Computed values

| crystal | system | method | θ(N–Ge–N) [degrees] |
|---|---|---|---|
| gaseous GeF2(NH2)2⁺ | doublet, cation of: diaminodifluorogermane | ωB97X-D3(BJ) | 107 |